{"formula": "amorphous Al2O3 with 7.2 OH per nm²", "case": "reaction [C2H3O2]* + Mo(cht)(CO)3 → [C2H3O2]Mo(cht)(CO)2* + CO (Mo(cht)(CO)3 = tricarbonyl(cycloheptatriene)molybdenum) at a full inhibitor layer of acetic acid (bound by AcOH + OH* → C2H3O2* + H2O; 5.4 per nm²), 1.11 nm² cell", "xc": "ωB97M-V//r2SCAN+rVV10", "remark": "not checked against measurements; an unconfirmed saddle; one patch of a glass that a learned potential made; the reference layer relaxed to a lower form; the slab has a lower form", "transition-state energy referenced to the reactants at infinite separation [eV]": 0.95, "activation energy from the adsorbed state [eV]": 1.75}